Within Boltzmann equation in r2SCAN, AgAsTeO6 (space group P-31c) is found to have a fraction of the phonon thermal conductivity carried by interband tunneling at 300 K (r2SCAN BTE) of 5.66 %, a max-to-min anisotropy ratio of the phonon thermal conductivity at 300 K from r²SCAN BTE calculations of 5.86, a κ_lat along the lowest-conductivity axis (T = 300 K, BTE, r²SCAN) of 0.99 W/mK, a mode-averaged phonon linewidth normalized by frequency at 300 K with the r2SCAN meta-GGA of 1.6 % and a mean phonon thermal conductivity at 300 K calculated with the r2SCAN functional of 4.21 W/mK. Ga4CdSb4Se (space group R3m) was studied in Boltzmann equation in r2SCAN+rVV10, where its fraction of the phonon thermal conductivity carried by interband tunneling at 300 K (r2SCAN BTE) equals 0.80 %, its max-to-min anisotropy ratio of the phonon thermal conductivity at 300 K from r²SCAN BTE calculations equals 1.71, its κ_lat along the lowest-conductivity axis (T = 300 K, BTE, r²SCAN) equals 7.54 W/mK, its mean relative phonon linewidth at 300 K (BTE, r2SCAN) equals 0.90 % and its average lattice thermal conductivity at 300 K from the Boltzmann transport equation with r2SCAN equals 11.10 W/mK.